Sn3Te2Se (space group P-3m1) by r²SCAN+rVV10 → G-modulus 32 GPa, modulus of elasticity in tension 79 GPa
scheelite VGdO4 by r2SCAN → ΔE_f -3.2 eV/atom
rock salt GaN by r2SCAN → magnetic moment per atom 0.0 μ_B/atom
Nb3SbSe6 (space group P6_322, #182) by r²SCAN+rVV10 → ρ 6.39 g/cm³, energy above the convex hull of competing phases 53 meV per atom, cohesive energy per atom 4.79 eV/atom, N(E_F) 0.04 per eV per atom
VTaO4 (space group I-4m2, #119), (1 1 2)-oriented surface by r2SCAN → surface formation energy 1.2 J/m^2
Li6CdGe3Te2Se4S4 (space group C2) by HSE06 → computed lowest direct bandgap 2.76 eV, computed band gap in the presence of spin-orbit coupling 2.60 eV
ZrHfSr2O6 (space group P2_1/c, #14) by HSE06 → computed E_gap 5.5 eV
HfSc3As4 (space group Pm-3m, #221) by r2SCAN → ΔE_f -1.5 eV/atom
CaSb2O4 (space group C2/m, #12) by r2SCAN → computed E_gap 3.1 eV
TiHf3Li8N8 (space group Pm, #6) by r2SCAN → ρ 6.47 g/cm³, energy above the convex hull of competing phases 17 meV per atom, cohesive energy per atom 5.05 eV/atom
Zr2Sc5Pb2N6 (space group P6_3/mmc, #194), (0001)-oriented surface by r²SCAN+rVV10 → work function Φ 4.8 eV
Sr6CaZrB6O18 (space group R-3, #148) by r²SCAN+rVV10 → ρ 4.18 g/cm³, energy above the convex hull of competing phases -1 meV per atom, cohesive energy per atom 6.58 eV/atom